DFT results

formula & symmetry & theory & real dielectric function ε$_1$(633 nm) & ε″(633 nm) \\
\hline
AlMg$_{11}$Sr & #12 & r2SCAN & -27 & 17 \\
Sr2Pt3AgGe4 & P-4m2 & r2SCAN & -10 & 13 \\